First-principles data

Task: estimate the G0W0 from r2SCAN + r2SCAN relaxation energies result for a ruthenium atom occupying an aluminum lattice site in YAG garnet (16a site, CN = 6 (O), d<sub>avg</sub> = 1.92 Å) (remark: less sure for a partly filled d or f shell; the host's gap may be too narrow; not converged with the cell's size; not checked against measurements).
Answer: (0/-) acceptor level above the valence band 5.11 eV

Task: estimate the r2SCAN+rVV10 with spin–orbit coupling result for silver atom replacing selenium in a free-standing 2H-WSe<sub>2</sub> monolayer (remark: such values missed their lab check).
Answer: (+/0) donor level above the valence band 0.32 eV, (+/0) donor level below the conduction band 1.09 eV, absolute (+1/0) transition level (vacuum level = 0) -4.77 eV, (0/-) acceptor level above the valence band 1.29 eV, (0/-) acceptor level below the conduction band 0.12 eV and absolute (0/-1) transition level (vacuum level = 0) -3.80 eV

Task: estimate the r2SCAN with HSE06 band edges + a polaron self-interaction correction result for lithium in an interstitial position in rutile titanium dioxide (remark: a lower state may be missing; the host's gap is unsure).
Answer: (+/0) donor level above the valence band 3.27 eV and (+/0) donor level below the conduction band 0.10 eV

Q: What does HISS give for a hydrogen–nitrogen defect pair (H<sub>i</sub>–N<sub>i</sub>) in 4H-silicon carbide (spin-polarized, total moment 1 μB at charge state +1 and 0 μB at charge state 0) (remark: this method missed its lab check)?
A: The (+/0) donor level above the valence band is 0.80 eV and the (+/0) donor level below the conduction band is 2.88 eV.